Compound, Symmetry, lab value, Method, Result
scandium vanadium oxide (Sc3VO6), R-3, -, r²SCAN+U, mean CLTE (1000 K) 9.0 ppm/°C; mean CLTE (1300 K) 9.1 ppm/°C
YBO3 (yttrium borate), Cmcm, -, r2SCAN, mean CLTE (100 K) 2.8 ppm/°C; mean CLTE (200 K) 5.3 ppm/°C; mean CLTE (300 K) 6.7 ppm/°C; mean CLTE (400 K) 7.5 ppm/°C; mean CLTE (500 K) 8.0 ppm/°C; mean CLTE (700 K) 8.5 ppm/°C
Mn5Si3-type Y5Si3, -, -, r2SCAN, mean CLTE (1000 K) 10.2 ppm/°C
In2CuAsTe2, I-4m2, -, r²SCAN+rVV10, mean CLTE (100 K) 4.2 ppm/°C; mean CLTE (200 K) 6.6 ppm/°C; mean CLTE (300 K) 7.2 ppm/°C; mean CLTE (400 K) 7.4 ppm/°C; mean CLTE (500 K) 7.5 ppm/°C; mean CLTE (700 K) 7.6 ppm/°C
lanthanum rhodium boride (LaRh3B2), P6/mmm, -, r2SCAN, mean CLTE (100 K) 6.4 ppm/°C; mean CLTE (200 K) 9.4 ppm/°C; mean CLTE (300 K) 10.7 ppm/°C; mean CLTE (400 K) 11.2 ppm/°C; mean CLTE (500 K) 11.6 ppm/°C; mean CLTE (700 K) 11.8 ppm/°C
hafnium aluminum carbide (HfAl4C4), P-3m1, -, r2SCAN, mean CLTE (1000 K) 8.1 ppm/°C; mean CLTE (1300 K) 8.2 ppm/°C
zinc beryllium telluride (ZnBe3Te4), P-43m, -, r2SCAN, mean CLTE (1000 K) 10.5 ppm/°C; mean CLTE (1300 K) 10.6 ppm/°C
L12 Pd3Fe, Pm-3m, -, r2SCAN, mean CLTE (1000 K) 13.8 ppm/°C; mean CLTE (1300 K) 13.8 ppm/°C
BaGe4O9 (barium tetragermanate), P321, -, r2SCAN, mean CLTE (1000 K) 7.0 ppm/°C; mean CLTE (1300 K) 7.1 ppm/°C
NASICON-type silver titanium phosphate, -, -, r2SCAN, mean CLTE (1000 K) 1.9 ppm/°C
CoB (cobalt monoboride), Pnma, -, r2SCAN, mean CLTE (100 K) 2.4 ppm/°C; mean CLTE (200 K) 5.7 ppm/°C; mean CLTE (300 K) 7.5 ppm/°C; mean CLTE (400 K) 8.5 ppm/°C; mean CLTE (500 K) 9.1 ppm/°C; mean CLTE (700 K) 9.7 ppm/°C
foordite tin niobate, -, -, r2SCAN, mean CLTE (1000 K) 7.0 ppm/°C; mean CLTE (1300 K) 7.1 ppm/°C
lanthanum iron phosphide (LaFe2P2), I4/mmm, -, r2SCAN, mean CLTE (100 K) 6.7 ppm/°C; mean CLTE (200 K) 10.0 ppm/°C; mean CLTE (300 K) 11.1 ppm/°C; mean CLTE (400 K) 11.5 ppm/°C; mean CLTE (500 K) 11.7 ppm/°C; mean CLTE (700 K) 11.9 ppm/°C
silver cadmium aluminum sulfide (AgCd2AlS4), I-42m, -, r2SCAN, mean CLTE (1000 K) 6.4 ppm/°C; mean CLTE (1300 K) 6.4 ppm/°C
hafnium titanium nitride (Hf3TiN4), Pm-3m, -, r2SCAN, mean CLTE (1000 K) 8.1 ppm/°C; mean CLTE (1300 K) 8.2 ppm/°C
cubic BAs, F-43m, "linear thermal expansion coefficient = 4.2 10⁻⁶/K (298 K, X-ray diffraction)", r2SCAN, mean CLTE (100 K) 1.0 ppm/°C; mean CLTE (200 K) 2.8 ppm/°C; mean CLTE (300 K) 4.3 ppm/°C; mean CLTE (400 K) 5.2 ppm/°C; mean CLTE (500 K) 5.7 ppm/°C; mean CLTE (700 K) 6.3 ppm/°C
gallium aluminum antimonide (GaAl3Sb4), P-43m, -, r²SCAN+rVV10, mean CLTE (100 K) 1.6 ppm/°C; mean CLTE (200 K) 4.1 ppm/°C; mean CLTE (300 K) 5.0 ppm/°C; mean CLTE (400 K) 5.3 ppm/°C; mean CLTE (500 K) 5.5 ppm/°C; mean CLTE (700 K) 5.6 ppm/°C
zirconium zinc nitride (Zr3Zn3N), Fd-3m, -, r2SCAN, mean CLTE (100 K) 6.6 ppm/°C; mean CLTE (200 K) 9.4 ppm/°C; mean CLTE (300 K) 10.4 ppm/°C; mean CLTE (400 K) 10.9 ppm/°C; mean CLTE (500 K) 11.2 ppm/°C; mean CLTE (700 K) 11.5 ppm/°C
spinel ZnGa2O4, Fd-3m, -, r2SCAN, mean CLTE (1000 K) 8.8 ppm/°C; mean CLTE (1300 K) 8.9 ppm/°C
iridium tin boride (Ir6Sn5B2), P-62m, -, r2SCAN, mean CLTE (1000 K) 9.5 ppm/°C; mean CLTE (1300 K) 9.6 ppm/°C
Ag2MgSnS4, I-4, -, r2SCAN, mean CLTE (1000 K) 6.8 ppm/°C; mean CLTE (1300 K) 6.8 ppm/°C
BeCN2, I-42d, -, r2SCAN, mean CLTE (1300 K) 9.5 ppm/°C
YAlO3 (yttrium orthoaluminate), Pnma, -, r2SCAN, mean CLTE (1000 K) 9.2 ppm/°C; mean CLTE (1300 K) 9.3 ppm/°C
CuAu-ordered copper indium sulfide, -, -, r2SCAN, mean CLTE (100 K) 4.0 ppm/°C; mean CLTE (200 K) 7.8 ppm/°C; mean CLTE (300 K) 9.0 ppm/°C; mean CLTE (400 K) 9.5 ppm/°C; mean CLTE (500 K) 9.7 ppm/°C; mean CLTE (700 K) 9.9 ppm/°C